Calculations on a (111) slab of Hf3Si (thickness ≈ 7 Å) with DFT-r2SCAN yield a density of states within about 0.2 eV of the Fermi level of 1.135 states/eV per atom.
With DFT-PBEsol, we obtain for the (010) surface of La2NiAu2 (space group C2/m) (t_film = 8.0 Å) a density of states within about 0.2 eV of the Fermi level of 0.708 states/eV per atom.
With vdW-DF3-opt1, we obtain for the (10-10) surface of RhNi2Te6 (space group P-31m) (t_film = 5.8 Å) a density of states within about 0.2 eV of the Fermi level of 1.022 states/eV per atom.
Calculations on the (100) surface of SrPtGa3 (space group I4mm) (13.1 Å film) with DFT-PBEsol (remark: doubtful) yield a density of states within about 0.2 eV of the Fermi level of 0.456 states/eV per atom.
With DFT-HSE06, we obtain for the (100) surface of ScHfTi2Sb2 (space group I4mm) (t_film = 9.9 Å) a density of states within about 0.2 eV of the Fermi level of 0.696 states/eV per atom.
Calculations on TiCo (space group Cmcm) with HSE12 yield a density of states within about 0.2 eV of the Fermi level of 0.160 states/eV per atom.
With DFT-HSE06, we obtain for the (100) surface of TiNiGe2 (space group P4/nmm) (t_film = 11.0 Å) a density of states within about 0.2 eV of the Fermi level of 0.455 states/eV per atom.
With DFT-HSE06, we obtain for the (010) surface of FePd6Au5 (space group Cmmm) (t_film = 6.0 Å) (remark: doubtful) a density of states within about 0.2 eV of the Fermi level of 0.275 states/eV per atom.